Simulation summary

At the PBEsol on HSE06 geometries level, Y on the Al site adjacent to a vacant N site (Y_Al–Va_N) in AlN (charge +2, spin 1/2, about Cs symmetry, nucleus: N with 4 Al at 1.85 to 1.94 Å, 1.85 Å from the atom with the most spin, mean of 2 alike) shows an isotropic part of the nitrogen-14 hyperfine tensor of 5.21 MHz, a dipolar hyperfine coupling T of ¹⁴N (A∥ = A_iso + 2T) of 0.85 MHz, a quadrupolar coupling constant CQ for nitrogen-14 of 0.66 MHz and a spin density integrated over the atom's Voronoi cell of 0.018 electrons.
At the r²SCAN level, Er on the B site in Al7BN8 (Cm, No. 8) (alloy with an ordered atomic arrangement) shows a r_min(Er–N), charge state q = +1 of 2.15 Å, a distance of the Er atom from the lattice site, charge +1 of 0.13 Å, a r_min(Er–N), charge state q = 0 of 2.15 Å and a distance of the Er atom from the lattice site, charge 0 of 0.19 Å.
At the G0W0@ωB97X-D3(BJ)//ωB97X-D3(BJ) level, gaseous GeH2(NH2)2 (name: diaminogermane) shows a negative of the energy of occupied level 1 relative to vacuum, counted from the highest, degenerate levels grouped of 9.9 eV, a negative of the energy of occupied level 2 relative to vacuum, counted from the highest, degenerate levels grouped of 12.4 eV, a negative of the energy of occupied level 3 relative to vacuum, counted from the highest, degenerate levels grouped of 13.4 eV, a negative of the energy of occupied level 4 relative to vacuum, counted from the highest, degenerate levels grouped of 13.4 eV, a negative of the energy of occupied level 5 relative to vacuum, counted from the highest, degenerate levels grouped of 16.5 eV and a negative of the energy of occupied level 6 relative to vacuum, counted from the highest, degenerate levels grouped of 18.3 eV.
According to r²SCAN, an In atom (neighbours O at 2.06, 2.09, 2.16, 2.16 and 2.19 Å; nearest metal Zn at 2.99 Å; 4.42 Å from the defect) at an O vacancy with one H 3.0 Å away (charge 0; as H on metal; the missing O was bonded to 2 In and 2 Zn; the metals nearest to the vacant site are In at 1.8 Å, Zn at 2.1 Å, Zn at 2.1 Å, Zn at 2.5 Å and Zn at 3.4 Å) in amorphous indium gallium zinc oxide with an atomic ratio of In:Ga:Zn = 2:1:3 (remark: a learned potential made the glass; the structure isn't a minimum in HSE06; this form is never the stable one in HSE06) has a Ns↑ − Ns↓ in the atom's PAW sphere of 0.003 electrons, a p-projected spin density integrated over the atomic PAW sphere of 0.002 electrons and a d component of the site-projected spin magnetisation (PAW sphere) of 0.001 electrons.
According to PBEsol on r2SCAN+rVV10 geometries, a ferroelectric Pca2_1 HfO2(001) film sandwiched between W-terminated WN(0001) electrodes under short-circuit conditions (tFE = 8 cation layers, WN (NiAs type) strained to the FE, abrupt interfaces, single domain, P referenced to Fm-3m fluorite) (remark: the same calculation in r2SCAN+rVV10 missed its lab check; the electrode is strained by up to 6.7%; includes any change in the interface's bonding) has a change in electron barrier height on polarisation reversal (pointing away from the electrode minus towards it) of -0.48 eV.
At the r2SCAN+rVV10 level, a surface Si atom (bonded to 2 Si and Ge, and to C of the adsorbate; 0.7 Å below the adsorbate-free surface's top heavy atom) beside reacted Mo(CO)6 (split into C5MoO5 (on Ge and Si) and CO (on Si)) on adsorbate-free (100) surface of Si0.5Ge0.5 with p(2×2)-ordered tilted dimers (at a coverage of 0.82/nm²) (remark: one random arrangement of the alloy; other products may be lower) shows an internuclear distance of the silicon-silicon bond of 2.38 Å, a Si–Ge bond length of 2.54 Å and a bond length between surface Si and adsorbate C of 1.84 Å.
According to r2SCAN molecular dynamics, one impact of a neutral 25 eV Ar atom on single free-standing layer of hexagonal BN (0° incidence (along the surface normal), flight line 0.71 Å from B and 0.73 Å from N in the top plane, slab temperature 0 K, depth = distance below the highest host atom, negative if above) (remark: one trajectory, not a mean) has a kinetic energy of the substrate at t = 81.5 fs of 12.70 eV, a kinetic energy of the substrate at t = 110.1 fs of 12.11 eV, a kinetic energy of the substrate at t = 150.4 fs of 12.55 eV and a kinetic energy of the substrate at t = 192.3 fs of 11.04 eV.
At the r²SCAN level, Pd on Ge's site in diamond-cubic Ge (Fd-3m) (net spin 0 μB at charge 0 and 1 μB at charge -1) (remark: the spin is unsure; such energies were too low in their lab check) shows an Eem for electron capture at q = 0 (vertical, if radiative) of 0.07 eV, a Franck-Condon photoionization energy for electron release from charge -1 of 0.15 eV, a vertical PL energy, valence band hole captured by the defect at q = -1 of 0.30 eV and an E_abs for hole photoemission to the valence band from q = 0 (vertical) of 0.38 eV.
According to r2SCAN+rVV10, a self-standing TiO2(111) film of 4 cationic layers derived from the bulk brookite structure (indexed with a = 9.2 Å, b = 5.4 Å, c = 5.1 Å, coverage of 4 HF per 74 Å² on each surface) (remark: not checked against measurements; sensitive to the arrangement of H; the k-mesh can miss a band edge) has an energy from the valence band maximum to the vacuum level (average of both surfaces) of 8.21 eV, a depth of the conduction band minimum below the vacuum level, averaged over both faces of 5.31 eV and a calculated Eg (counting any surface states) of 2.90 eV.
At the BEEF-vdW on rev-vdW-DF2 geometries level, an ordered monolayer of the carboxylic acid C7H5F9O2 (R-COOH → RCOO* + ½ H2, R = 1H,1H,2H,2H-perfluorohexyl) on bare (110)-oriented NiAl surface (3.46 molecules/nm², 2 per cell) (remark: not checked against measurements) shows a monolayer formation energy per molecule from the uncoated substrate and the vapor (negative values favorable) of -1.73 eV and a work function of the bare surface of 4.91 eV.
At the r²SCAN level, Cl substituting for Si at the Σ5 (310)[001] symmetric tilt grain boundary in fluorite CoSi2 (solute on the Si site 1.2 Å away from the interface plane, boundary area of 0.89 nm² per solute atom) (remark: not checked against measurements) shows a bulk-to-segregation-site energy difference for the solute, substitutional in bulk CoSi2 as reference (negative = exothermic segregation) of -0.51 eV.
According to r2SCAN+rVV10, the etch step CH2F2(g) → CH2F (on 1 O) + F (on 2 Ga), with the surface's O-Ga formed (CH2F2 breaking its C-F bond) on bare β-Ga2O3(010) (1.37 nm² cell) (remark: the surface is metastable, as it has a lower form) has a zero-point energy correction to the barrier relative to the adsorbed reactant of -0.03 eV, a ZPE correction to ETS (referenced to the separated reactants) of 0.02 eV, a ΔZPE for reactant adsorption of 0.05 eV and a change in zero-point energy from the separated reactants to the product of 0.05 eV.
According to binary-encounter-Bethe (BEB) theory on Hartree-Fock orbitals with an ωB97M-V threshold, gaseous Sc(OH)(OEt)2 (name: diethoxo(hydroxo)scandium) (remark: not checked against measurements) has a total ionization cross section at an incident electron energy of 10 eV of 0.0400 Å², a total ionization cross section at an incident electron energy of 12 eV of 0.379 Å², a total ionization cross section at an incident electron energy of 15 eV of 1.82 Å², a total ionization cross section at an incident electron energy of 20 eV of 5.64 Å², a total ionization cross section at an incident electron energy of 30 eV of 11.6 Å² and a total ionization cross section at an incident electron energy of 50 eV of 17.0 Å².
According to HSE06, As on the O site (As_O) in ZnO (spin magnetic moments of 1 and 0 μB in charge states +4 and +3, respectively) (remark: it has rearranged away from the named sites; one charge is never the lowest (negative U); the same atoms are lower as another defect; an unsure charge correction; such barriers missed their lab check, and real ones can be far lower) has a Marcus barrier for electron capture in charge state +4 of 0.37 eV, a classical hole-capture energy barrier from the crossing of the configuration-coordinate curves, initial charge +3 of 0.06 eV and a Marcus activation energy for hole capture by the defect in charge state +3 of 0.06 eV.
According to r²SCAN, Ga on Si's site near the interface of Si3N4 on the polar faces of GaN (2.6 Å into the amorphous Si3N4 from interface 1, the Ga face, (0001), of GaN against Si3N4, at a site bonded to 4 N) (remark: one site in one model; one charge is only metastable; the glass itself may hold the carrier; the defect moves or rebonds away from this site; the same calculation in HSE06 missed its lab check) has a 0/-1 trap level above the GaN valence band edge of 0.35 eV.
At the r²SCAN level, an In atom (bonded to 6 O; 3.69 Å from the defect) at interstitial H (charge -1; as H on metal; nearest metals Zn at 1.9 Å, In at 2.0 Å, Zn at 2.1 Å, Zn at 2.8 Å and In at 3.3 Å) in amorphous In-Zn mixed oxide with a molar In-to-Zn ratio of 2:1 (remark: not checked against measurements; a learned potential made the glass; usually not the lowest form at this charge; without the cell's charged background, about 0.2 eV higher per unit of positive charge; with the core hole its sign may differ) shows an initial-state ΔBE(In 1s) vs. the In mean in the defect-free film of -0.08 eV and an initial-state ΔBE(In 1s) vs. the same atom without the defect of -0.12 eV.
According to PBEsol on rescaled r2SCAN geometries, an unsupported nanowire of diameter 0.63 nm with its axis along [100], made of Pt2Si (#139) (Pt5Si3 per period, 8 atoms in total) (remark: this method missed its lab check on elements' work functions; partly reconstructed from the ideal cut; counted from a Fermi level inside its gap) has a work function of 5.14 eV.
At the r2SCAN with half a core hole level, an O atom (neighbours Ga at 1.84 Å (which has 4 O), Zn at 2.14 Å (6 O), In at 2.27 Å (5 O), In at 2.31 Å (6 O); 3.29 Å from the defect) at an O vacancy (charge +2; the missing O was bonded to 2 In, 1 Ga and 1 Zn; nearest metals Zn at 2.5 Å, In at 2.8 Å, Ga at 2.8 Å, In at 3.3 Å and In at 3.5 Å) in amorphous In-Ga-Zn oxide (In:Ga:Zn = 3:2:1) (1 eV broadening, energy scale calibrated to ZnO's measured peak) (remark: such values missed their lab check; a learned potential made the glass; includes a lasting rearrangement of the glass) shows a leading-edge position of the O K-edge XAS at σ_abs = 0.25 Mb of 531.44 eV, a center of gravity of the O K-edge absorption from 528 to 548 eV of 538.82 eV, a X-ray absorption peak energy Ep (O K edge, 1st of 3 peaks) of 533.0 eV, an absorption peak position E_peak at the O K edge (peak 2 of 3) of 535.6 eV and a position of the 3rd of 3 oxygen K-edge X-ray absorption peaks of 540.3 eV.
At the LC-ωPBE-D3(BJ)/SMD//B3LYP-D4 level, the reaction Si(SiH3)(OH)2-SiH3 + HF2⁻ (Si-Si cleavage, aqueous, Si cluster model) (no further explicit solvent waters, etchant at 1 M, associative pathway) (remark: this method missed its lab check; with so few waters the barrier may be far off) shows an effective activation Gibbs energy at 25 °C (maximum rise above the lowest preceding minimum, reactants included) of 56.5 kJ/mol and a base-10 logarithm of the per-bond Eyring rate in s⁻¹ at 25 °C and an etchant concentration of 1 mol L⁻¹ of 2.9.
At the binary-encounter-Bethe (BEB) theory on G0W0 levels//ωB97X-D3(BJ) level, gaseous [ZnCl2]2 (name: zinc dichloride dimer) (remark: not checked against measurements) shows an electron energy at which the ionization cross section peaks of 80 eV.
According to PBEsol, the band of the Si-O stretch of OH bonded to Si (mixed with the bend of OH bonded to Si; motion of the slab's own bonds; the higher in wavenumber of 2 such; one mode per cell) at the reacting site after the step O-Hf(C5H5)(NMe2)2* → O-HfH(C5H5)(NMe2)* + MeN=CH2 (earlier: HfCp(NMe2)3 binds at O-H and loses NMe2 as HNMe2) on α-cristobalite SiO2(101) surface with 4.9 single silanol groups per nm² (cell covering 1.6 square nanometres) (remark: not checked against measurements; the product may have lower forms; rough, from few k-points) has an IIR per cell (in-plane, x + y) of 25 km/mol.
According to LAK on r2SCAN geometries, P6_3mc ZnO with a substitutional Mo_Zn concentration of 5.9×10²⁰ cm⁻³ (1.39% of Zn sites) (periodic dopant array, charge state q = 0, cell fixed to the undoped r2SCAN lattice, local symmetry 3m, no SOC) (remark: the same calculation in HSE06 missed its lab check) has an optical effective mass along the c axis (undoped host, rigid bands, same electron concentration) of 0.458 m_0 and a m_opt,⊥c (undoped host, RBA, matched electron concentration) of 0.475 m_0.
At the r²SCAN level, an O atom (bonded to 3 In and 1 Zn at 2.05 to 2.23 Å) (the lower in coupling of 2 such) in amorphous In-Zn mixed oxide with a molar In-to-Zn ratio of 5:1 (quenched structure 7, no defects) (remark: such values missed their lab check; a learned potential made the glass) shows a nuclear quadrupole coupling constant C_Q of ¹⁷O of -2.16 MHz and a quadrupole asymmetry parameter η of 0.62.
At the r2SCAN+rVV10 level, the reaction N-H* + Zr(OMe)4 → N-Zr(OMe)3* + MeOH (first ligand exchange) on β-Si3N4(0001) terminated with 6.0 NH2 and 6.0 NH groups per nm² (calculated in a cell of 1.50 square nanometers) shows a vacuum-aligned highest occupied eigenvalue of the initial slab of -4.24 eV, a lowest unoccupied energy level of the starting slab with respect to vacuum of -0.54 eV and a μz(TS) − μz(initial surface) per cell with z pointing out of the surface of -0.08 e Å.